Computed values

Task: estimate the r²SCAN result for CuMnLaGe2 (I-4m2).
Answer: local magnetic moment on La 0.06 μB, local magnetic moment on Mn 3.72 μB, local magnetic moment on Cu 0.04 μB and local magnetic moment on Ge -0.05 μB